r2SCAN+rVV10 run on LaAgZnAs2 (P3m1) finished: volume = 22.5 Å³ per atom
r2SCAN meta-GGA run on AgTiF₆ (No. 2) finished: magnetic moment = 0.00 μB per atom
r2SCAN meta-GGA run on LaCuIn₅ (No. 123) finished: volume = 24.5 Å³ per atom
r2SCAN+rVV10 run on Ga2BiTe (I41/amd) finished: shear modulus = 26 GPa, Young's modulus = 67 GPa